DFT results

| formula | space group | system | method | remark | result |
|---|---|---|---|---|---|
| KCuC$_2$ | P4$_2$/mmc | - | r2SCAN meta-GGA | - | E$_f$ 0.18 eV atom⁻¹ |
| Ca2La2Zn2Al | R3m | 4 + 4 superlattice | PET-OMat-S (machine-learned potential) | - | bulk modulus B 31 GPa |
| IrPtSi$_2$ | Pmc2$_1$ | superlattice with 3/3 periodicity | HSE06 hybrid DFT | - | average DOS within approximately ±0.4 eV of the Fermi level 0.161 states/eV per atom |
| MoWB | P4/nbm | superlattice with 2/2 periodicity | r²SCAN+SOC | - | E$_f$ -0.30 eV atom⁻¹ |
| Cr$_6$CoRh | Pm-3 | superlattice with 1/1 periodicity | revTPSS | - | average DOS within approximately ±0.4 eV of the Fermi level 1.232 states/eV per atom; spin polarization near the Fermi level 1.55 %; highest spin moment of any atom 0.978 Bohr magnetons |
| Fe$_2$Co$_2$Ni$_3$Pd$_3$ | Pm | superlattice with 1/1 periodicity | TM | - | total magnetic moment per atom 1.23 μB/atom |
| VRuCoPt | Pmmm | - | TM | doubtful: it includes the strain energy of another functional's geometry | E$_f$ -0.29 eV atom⁻¹ |
| AlGaTe2 | P4/mmm | 1 + 1 superlattice | DFT (PBEsol) | - | calculated E$_{gap}$ 0.00 eV |